Calculated properties

crystal & symmetry & case & method & result \\
\hline
orthorhombic SiO$_2$ & Fddd, #70 & uniaxial strain ∥ [100]: -0.5% & BKS (force field) & strain energy per atom 0.147 meV/atom; σ$_{uniaxial}$ (tensile > 0) -0.679 GPa \\
wurtzite GaN & P6$_3$mc, #186 & +3.6% biaxial strain parallel to (0001), zero out-of-plane strain & GFN1-xTB (tight binding) & strain energy per atom 22.84 meV/atom; average in-plane normal stress (+ tensile, − compressive) 7.197 GPa \\
Si11C & Pm & +1% biaxial strain in the (001) plane, other dimensions held & Tersoff (force field) & strain energy per atom 2.750 meV/atom; average in-plane normal stress (+ tensile, − compressive) 2.459 GPa \\
ScIn3N4 & Pm-3m & -4.5% biaxial strain in the (001) plane & GGA-PBEsol & strain energy per atom 62.03 meV/atom; average in-plane normal stress (+ tensile, − compressive) -19.91 GPa \\
rhombohedral scandium indium gallium oxide (ScIn$_2$GaO$_6$) & R3, #146 & (0001)-plane biaxial strain: -1.5% & GGA-PBEsol & strain energy per atom 5.778 meV/atom; average in-plane normal stress (+ tensile, − compressive) -5.335 GPa \\
rutile ZnF$_2$ & - & under +2.25% shear between [001] and [100] & GGA-PBE & strain energy per atom 0.625 meV/atom; σ$_{shear}$ 0.714 GPa \\
trigonal CaMg$_2$Bi$_2$ intermetallic & P$\bar{3}$m1, #164 & (0001)-plane biaxial strain: +1% & PET-OMAD-S (machine-learned potential) & strain energy per atom 1.405 meV/atom; average in-plane normal stress (+ tensile, − compressive) 0.759 GPa \\
Ti4Nb2C3N3 & Pm & +1.6% biaxial strain in the (001) plane, other dimensions held & SevenNet-l3i5 (machine-learned potential) & strain energy per atom 9.698 meV/atom; average in-plane normal stress (+ tensile, − compressive) 8.973 GPa \\
Ag2ZnSnTe4 & I-42m & -4.5% uniaxial strain along [001] & GGA-PBE & strain energy per atom 5.053 meV/atom; σ$_{uniaxial}$ (tensile > 0) -1.000 GPa \\
zirconium selenide (ZrSe$_2$) & - & isolated sheet, +1.2% uniaxial strain along the shortest lattice vector & GGA-PBEsol & strain energy per atom 1.099 meV/atom; σ$_{2D}$ (uniaxial, tensile positive) 0.758 N/m \\
hcp Ag & - & +1% uniaxial deformation along [0001], cell otherwise fixed & EAM (force field) & strain energy per atom 0.943 meV/atom; σ$_{uniaxial}$ (tensile > 0) 1.734 GPa \\
InAlN2 & P3m1 & +1% uniaxial strain along [0001] & GGA-PBE & strain energy per atom 1.083 meV/atom; σ$_{uniaxial}$ (tensile > 0) 2.767 GPa \\
rhombohedral magnesium zinc tin oxide (MgZnSn$_2$O$_6$) & R3, #146 & (11$\bar{2}$0)-plane biaxial strain: +3% & GGA-PBE & strain energy per atom 13.61 meV/atom; average in-plane normal stress (+ tensile, − compressive) 5.943 GPa \\
orthorhombic TiSiO$_4$ & Cmmm, #65 & (001)-plane biaxial strain: -1.5% & rigid-ion Morse (force field) & strain energy per atom 6.187 meV/atom; average in-plane normal stress (+ tensile, − compressive) -7.265 GPa \\
trigonal ruthenium cobalt nickel silicide (RuCoNiSi$_6$) & P3m1, #156 & under +4.5% shear between [0001] and [1$\bar{1}$00] & MACE-MPA-0 (machine-learned potential) & strain energy per atom 3.769 meV/atom; σ$_{shear}$ 1.987 GPa \\
trigonal NiPd intermetallic & P$\bar{3}$m1, #164 & uniaxial strain ∥ [1$\bar{1}$00]: -1.5% & PET-OMat-S (machine-learned potential) & strain energy per atom 1.513 meV/atom; σ$_{uniaxial}$ (tensile > 0) -2.397 GPa \\